formula & symmetry & system & theory & result \\
\hline
γ-TiH & P42/mmc & +2.4% biaxial strain in the (001) plane & MACE-MPA-0 (machine-learned potential) & total energy per atom referenced to zero strain 3.192 meV/atom; ⟨σ$_{∥}$⟩ (tension positive) 2.062 GPa \\
CoRh & P-6m2 & (10-10)-plane biaxial strain: +1.2% & SevenNet-l3i5 (machine-learned potential) & total energy per atom referenced to zero strain 3.348 meV/atom; ⟨σ$_{∥}$⟩ (tension positive) 3.454 GPa \\
HgPt$_{5}$P & P4/mmm & (001)-plane biaxial strain: +1.2% & SevenNet-l3i5 (machine-learned potential) & total energy per atom referenced to zero strain 3.699 meV/atom; ⟨σ$_{∥}$⟩ (tension positive) 2.956 GPa \\
Al$_{10}$MoW & P312 & (0001)-plane biaxial strain: -1% & EAM (force field) & total energy per atom referenced to zero strain 1.519 meV/atom; ⟨σ$_{∥}$⟩ (tension positive) -1.501 GPa \\
In$_{3}$Sb$_{2}$As & P3m1 & +1.5% [0001]/[11-20] shear strain & PBE & total energy per atom referenced to zero strain 0.434 meV/atom; shearing stress (τ) 0.269 GPa \\
WZ GaAs & - & (0001)-plane biaxial strain: +0.75% & Tersoff (force field) & total energy per atom referenced to zero strain 1.068 meV/atom; ⟨σ$_{∥}$⟩ (tension positive) 1.004 GPa \\
CrSiTe$_{3}$ & - & two-dimensional (2D) nanosheet, +1% in-plane biaxial strain & PET-OMat-S (machine-learned potential) & total energy per atom referenced to zero strain 1.665 meV/atom; mean in-plane 2D stress (positive = tensile) 0.663 N/m \\
ZrHfO$_{4}$ & Pmmn & (001)-plane biaxial strain: -1.5% & r²SCAN & total energy per atom referenced to zero strain 10.08 meV/atom; ⟨σ$_{∥}$⟩ (tension positive) -9.511 GPa \\